DFT results

| compound | symmetry | system | theory | remark | result |
|---|---|---|---|---|---|
| InB2N3 | Cmc2_1 | +0.75% (100) biaxial strain | PET-OMAD-S (machine-learned potential) | - | energy relative to the unstrained cell 1.994 meV/atom; mean in-plane stress, positive in tension 5.065 GPa |
| wurtzite indium(III) phosphide | P6_3mc | -2% (0001) biaxial strain | PBE+D3(BJ) | - | energy relative to the unstrained cell 9.031 meV/atom; mean in-plane stress, positive in tension -2.863 GPa |
| tetraphosphorus pentasulfide (P4S5) | P2_1/m | +0.75% uniaxial strain parallel to [001] | r²SCAN+D3(BJ) | - | energy relative to the unstrained cell 0.051 meV/atom; uniaxial stress, positive in tension 0.141 GPa |
| aluminum orthovanadate (AlVO4) | I-4m2 | +0.5% (100) biaxial strain | CHGNet 0.3.0 (machine-learned potential) | - | energy relative to the unstrained cell 0.344 meV/atom; mean in-plane stress, positive in tension 0.972 GPa |
| Sn4PbSe5 | I4/mmm | +1.2% uniaxial strain parallel to [100] | GGA-PBE | - | energy relative to the unstrained cell 0.694 meV/atom; uniaxial stress, positive in tension 0.650 GPa |
| titania(B) | C2/m | +3.6% uniaxial strain parallel to [001] | GFN1-xTB (tight binding) | - | energy relative to the unstrained cell 7.381 meV/atom; uniaxial stress, positive in tension 5.927 GPa |
| Ga2AlAs3 | Imm2 | -0.8% uniaxial strain along [010] | SevenNet-0 (machine-learned potential) | - | energy relative to the unstrained cell 0.373 meV/atom; uniaxial stress, positive in tension -0.624 GPa |
| AlIn2N3 | Imm2 | -1.2% uniaxial strain parallel to [001] | SevenNet-l3i5+D3(BJ) (machine-learned potential) | - | energy relative to the unstrained cell 0.550 meV/atom; uniaxial stress, positive in tension -1.067 GPa |
| Nb4C2PS | P-6m2 | (0001) in-plane biaxial strain of +2.4%, no out-of-plane cell relaxation | SevenNet-l3i5 (machine-learned potential) | - | energy relative to the unstrained cell 17.26 meV/atom; mean in-plane stress, positive in tension 7.788 GPa |
| CoVSi | Pnma | +1% (001) biaxial strain | PET-OMAD-S (machine-learned potential) | - | energy relative to the unstrained cell 2.732 meV/atom; mean in-plane stress, positive in tension 3.705 GPa |
| ReMoS2Se2 | - | ultrathin sheet, isotropic in-plane strain of -0.75% | PET-MAD-S 1.6 (machine-learned potential) | - | energy relative to the unstrained cell 1.277 meV/atom; mean in-plane stress, positive in tension -0.928 N/m |
| Zn3Mg4O7 | Cm | -1.5% uniaxial strain parallel to [001] | rigid-ion Morse (force field) | - | energy relative to the unstrained cell 1.846 meV/atom; uniaxial stress, positive in tension -4.157 GPa |
| Si2GeSn | P3m1 | -0.75% uniaxial strain parallel to [1-100] | PET-OMAD-S (machine-learned potential) | - | energy relative to the unstrained cell 0.332 meV/atom; uniaxial stress, positive in tension -0.632 GPa |
| Ti2ZrBa3O9 | Cmm2 | (100) in-plane biaxial strain of +1.6%, no out-of-plane cell relaxation | r²SCAN | - | energy relative to the unstrained cell 6.427 meV/atom; mean in-plane stress, positive in tension 4.950 GPa |
| W2Se3Te | P3m1 | -1% (0001) biaxial strain | PET-OMat-S+D3(BJ) (machine-learned potential) | - | energy relative to the unstrained cell 2.769 meV/atom; mean in-plane stress, positive in tension -2.144 GPa |
| beta-tin | - | +1% (001) biaxial strain | GGA-PBE | doubtful | energy relative to the unstrained cell 1.783 meV/atom |